non-spin-polarized r2SCAN+rVV10//rev-vdW-DF2 in VASP run on reaction MoH(Cp)* → Mo(Cp)* + H* on β-Mo2N(001) (remark: the same calculation in rev-vdW-DF2 missed its lab check; these minima needn't be the lowest) finished: Ea (forward, from the last local minimum before the TS) = 0.476 eV, transition-state energy relative to the local minimum just after it on the reaction path = 0.188 eV
non-spin-polarized r2SCAN+rVV10//rev-vdW-DF2 run on the reaction cyclo[CH2CH2CH2CHCH]* → cyclo[CH2CH2CHCHCH]* + H* on Cu(111) (remark: the same calculation in rev-vdW-DF2 missed its lab check; these minima needn't be the lowest) finished: Ea (forward, from the last local minimum before the TS) = 1.096 eV, transition-state energy relative to the local minimum just after it on the reaction path = 0.402 eV
non-spin-polarized r2SCAN+rVV10//rev-vdW-DF2 in VASP run on cleavage of adsorbed CH₂OH into adsorbed CHOH and H on CoAl(110) (remark: the same calculation in rev-vdW-DF2 missed its lab check; these minima needn't be the lowest) finished: Ea (forward, from the last local minimum before the TS) = 0.203 eV, transition-state energy relative to the local minimum just after it on the reaction path = 0.474 eV
non-spin-polarized r2SCAN+rVV10//rev-vdW-DF2 run on cleavage of adsorbed AlBr₂I into adsorbed AlBr₂ and I on Al₃Ta(110) (remark: the same calculation in rev-vdW-DF2 missed its lab check; these minima needn't be the lowest) finished: Ea (forward, from the last local minimum before the TS) = 0.356 eV, transition-state energy relative to the local minimum just after it on the reaction path = 0.159 eV
non-spin-polarized r2SCAN+rVV10//rev-vdW-DF2 run on AlH₂F* dissociation to AlH₂* + F* at the (110) surface of tungsten (remark: the same calculation in rev-vdW-DF2 missed its lab check; these minima needn't be the lowest) finished: Ea (forward, from the last local minimum before the TS) = 0.417 eV, transition-state energy relative to the local minimum just after it on the reaction path = 0.271 eV
non-spin-polarized r2SCAN+rVV10//rev-vdW-DF2 in VASP run on the reaction Al(Me-amd)I* → Al(Me-amd)* + I* on NiAl(110), Me-amd: N,N'-dimethylacetamidinate (remark: the same calculation in rev-vdW-DF2 missed its lab check; these minima needn't be the lowest) finished: Ea (forward, from the last local minimum before the TS) = 0.097 eV, transition-state energy relative to the local minimum just after it on the reaction path = 0.120 eV
non-spin-polarized r2SCAN+rVV10//rev-vdW-DF2 in VASP run on splitting of surface-bound AlH₂(N(CH₃)₃) into surface-bound AlH₂ and N(CH₃)₃ fragments on the (0001) face of ruthenium (remark: the same calculation in rev-vdW-DF2 missed its lab check; these minima needn't be the lowest) finished: Ea (forward, from the last local minimum before the TS) = 1.556 eV, transition-state energy relative to the local minimum just after it on the reaction path = 0.595 eV
non-spin-polarized r2SCAN+rVV10//rev-vdW-DF2 run on reaction SiN* → N* + Si* on NiSi(111) (remark: the same calculation in rev-vdW-DF2 missed its lab check; these minima needn't be the lowest) finished: Ea (forward, from the last local minimum before the TS) = 0.896 eV, transition-state energy relative to the local minimum just after it on the reaction path = 1.530 eV